{"compound": "Mg2Zn3S4Te", "space_group": "R3m", "method": "r²SCAN+rVV10+SOC", "heat of formation [eV per atom]": -1.08}
{"compound": "monoclinic MgZnSeTe", "space_group": "Cc", "method": "BEEF-vdW", "heat of formation [eV per atom]": -0.82}
{"compound": "tetragonal TiNbWAl", "space_group": "P4mm", "method": "BEEF-vdW", "heat of formation [eV per atom]": -0.22}
{"compound": "trigonal MgCdBe4Te6", "space_group": "P3m1", "method": "SevenNet-0 (machine-learned potential)", "heat of formation [eV per atom]": -0.43}
{"compound": "YCu2GeSi", "space_group": "I4mm", "method": "rMS-RPBEl", "heat of formation [eV per atom]": -0.58}
{"compound": "hexagonal NbZn2", "space_group": "P6/mmm", "method": "WC", "heat of formation [eV per atom]": -0.09}
{"compound": "SnB2TiO6", "space_group": "R-3", "method": "DFT-HSE06", "heat of formation [eV per atom]": -2.40}
{"compound": "monoclinic CsCu2Cl2I", "space_group": "P21/m", "method": "vdW-DF-cx", "heat of formation [eV per atom]": -1.13}
{"compound": "cubic Co3PtMn4", "space_group": "Im-3m", "method": "r²SCAN+rVV10", "heat of formation [eV per atom]": -0.29}
{"compound": "trigonal Hf3TiC2Si2", "space_group": "P3m1", "method": "DFT-HSE06", "remark": "doubtful: it includes the strain energy of another functional's geometry", "heat of formation [eV per atom]": -0.85}
{"compound": "monoclinic MgPb2Sn3Te6", "space_group": "C2/m", "method": "BEEF-vdW", "remark": "doubtful: it includes the strain energy of another functional's geometry", "heat of formation [eV per atom]": -0.40}
{"compound": "trigonal MgZn2F6", "space_group": "P-31m", "method": "PBEsol+D3(BJ)", "heat of formation [eV per atom]": -2.66}
{"compound": "trigonal InB5P4As2", "space_group": "P3m1", "method": "DFT-PBEsol", "heat of formation [eV per atom]": -0.20}
{"compound": "orthorhombic Cr2SnGe3", "space_group": "Amm2", "method": "DFT-r2SCAN", "heat of formation [eV per atom]": 0.35}
{"compound": "tetragonal LaPt2Au", "space_group": "P4/mmm", "method": "DFT-r2SCAN", "heat of formation [eV per atom]": -0.79}
{"compound": "Mg2AuIn", "space_group": "Cmmm", "method": "vdW-DF3-opt1", "heat of formation [eV per atom]": -0.32}